Relaxed structures from a DFT study of Sc on Ga's site next to interstitial H in GaN (P63mc)

They can include metastable forms and reference structures, such as a clean host or a free molecule. Learned potentials proposed many of the starting structures, and made any amorphous part.

A periodic cell (Ga77HN78Sc, charge -1), relaxed in r2SCAN:
157
Lattice="11.1433 -2.7573 5.1844 -1.5919 -8.2718 10.3687 6.3676 -5.5145 -10.3687" pbc="T T T"
N 7.961 -6.43 -8.424
Ga 6.368 -7.344 -7.784
N 12.711 -7.355 -5.823
N 6.368 -7.347 -5.831
N 9.544 -7.348 -5.829
N 4.761 -4.608 -5.79
Ga 6.373 -9.185 -5.2
Ga 4.778 -6.443 -5.169
Ga 7.956 -6.437 -5.174
Ga 11.134 -6.436 -5.179
N 6.383 -9.186 -3.262
N 9.57 -9.179 -3.254
N 12.737 -9.19 -3.233
N 15.912 -9.197 -3.231
N 4.782 -6.447 -3.218
N 7.957 -6.438 -3.222
N 11.14 -6.433 -3.228
N 3.186 -3.684 -3.222
N 6.366 -3.678 -3.227
Ga 4.769 -10.07 -2.639
Ga 7.978 -10.101 -2.619
Ga 11.145 -10.107 -2.591
Ga 14.326 -10.111 -2.593
Ga 6.373 -7.371 -2.563
Ga 9.551 -7.352 -2.588
Ga 12.73 -7.352 -2.59
Ga 15.898 -7.365 -2.56
Ga 4.78 -4.605 -2.588
Ga 7.957 -4.598 -2.59
N 6.479 -13.003 -0.743
N 8.038 -10.069 -0.703
N 4.715 -9.949 -0.742
N 11.166 -10.105 -0.639
N 14.332 -10.106 -0.643
N 6.385 -7.377 -0.617
N 3.161 -7.314 -0.638
N 9.565 -7.336 -0.637
N 12.736 -7.348 -0.636
N 4.789 -4.614 -0.636
N 7.962 -4.596 -0.637
N 11.145 -4.593 -0.646
N 3.21 -1.879 -0.639
Sc 4.875 -11.892 -0.021
Ga 7.883 -11.897 0.032
Ga 11.132 -11.946 0.003
Ga 14.315 -11.944 -0.017
Ga 6.377 -9.289 0.033
Ga 9.574 -9.178 -0.011
Ga 12.744 -9.187 0.003
Ga 4.794 -6.458 -0.001
Ga 7.956 -6.442 0.004
Ga 11.147 -6.426 0.002
Ga 14.325 -6.434 0.012
Ga 3.199 -3.699 0
Ga 6.37 -3.677 0
Ga 9.552 -3.678 -0.004
Ga 1.616 -0.965 -0.017
H 6.37 -11.029 0.654
N 14.307 -11.932 1.921
N 3.188 -9.19 1.946
N 9.555 -3.679 1.944
N 9.556 -14.71 1.955
N 8.003 -11.97 2.01
N 11.152 -11.946 1.958
N 9.55 -9.191 1.95
N 12.733 -9.185 1.955
N 6.372 -9.142 2.011
N 1.589 -6.432 1.955
N 4.774 -6.427 1.955
N 7.965 -6.425 1.959
N 11.142 -6.436 1.955
N 3.186 -3.675 1.953
N 6.372 -3.677 1.954
N 4.741 -11.967 2.081
Ga 6.375 -12.857 2.613
Ga 9.572 -12.876 2.61
Ga 12.739 -12.865 2.59
Ga 4.788 -10.107 2.614
Ga 7.953 -10.114 2.599
Ga 11.14 -10.109 2.592
Ga 14.322 -10.107 2.596
Ga 3.188 -7.353 2.586
Ga 9.548 -7.356 2.592
Ga 12.733 -7.351 2.597
Ga 6.37 -7.329 2.612
Ga 1.593 -4.591 2.585
Ga 4.777 -4.594 2.589
Ga 7.965 -4.593 2.595
Ga 11.144 -4.596 2.589
Ga 3.183 -1.832 2.587
Ga 6.368 -1.84 2.593
N 14.244 -15.668 4.521
N 12.721 -12.866 4.545
N 1.601 -10.114 4.541
N 11.137 -10.108 4.548
N 3.186 -7.353 4.538
N 9.546 -7.358 4.548
N 12.728 -7.344 4.549
N 1.597 -4.591 4.532
N 4.776 -4.597 4.541
N 7.949 -4.613 4.547
N 11.135 -4.606 4.543
N 6.372 -12.873 4.572
N 9.556 -12.871 4.566
N 4.771 -10.102 4.573
N 7.957 -10.11 4.559
N 6.362 -7.345 4.568
Ga 12.72 -14.715 5.181
Ga 4.771 -11.95 5.181
Ga 7.961 -11.949 5.19
Ga 11.141 -11.948 5.19
Ga 14.302 -11.908 5.169
Ga 3.182 -9.185 5.196
Ga 6.366 -9.188 5.191
Ga 9.546 -9.193 5.187
Ga 12.722 -9.176 5.186
Ga 1.599 -6.429 5.168
Ga 4.769 -6.43 5.192
Ga 7.955 -6.438 5.192
Ga 11.134 -6.434 5.184
Ga 3.19 -3.67 5.171
Ga 6.367 -3.677 5.182
Ga 9.536 -3.679 5.18
N 12.724 -14.708 7.14
N 7.959 -11.947 7.145
N 11.147 -11.946 7.144
N 3.179 -9.183 7.148
N 6.366 -9.191 7.145
N 9.55 -9.191 7.141
N 1.604 -6.427 7.107
N 4.769 -6.431 7.143
N 7.957 -6.437 7.145
N 11.14 -6.432 7.137
Ga 0.031 -7.382 7.729
Ga 9.552 -12.867 7.773
Ga 12.745 -12.87 7.771
Ga 1.595 -10.117 7.781
Ga 4.771 -10.11 7.779
Ga 7.958 -10.109 7.781
Ga 11.143 -10.108 7.778
Ga 6.359 -7.352 7.777
Ga 9.551 -7.353 7.779
Ga 3.172 -7.342 7.804
N 4.773 -10.109 9.732
N 7.96 -10.107 9.733
N 11.144 -10.109 9.73
N 6.361 -7.352 9.724
N 9.551 -7.352 9.73
N 3.175 -7.334 9.75
Ga 11.148 -11.957 10.35
Ga 3.179 -9.173 10.368
Ga 6.362 -9.188 10.365
Ga 9.551 -9.191 10.377
N 11.147 -11.979 12.289
N 6.362 -9.187 12.314
N 9.555 -9.19 12.335
Ga 7.945 -10.116 12.964
